Calculated properties

Ta3Ru (Pm-3n) / optB86b-vdW / DOS within ~0.4 eV of EF: 0.640 states/eV per atom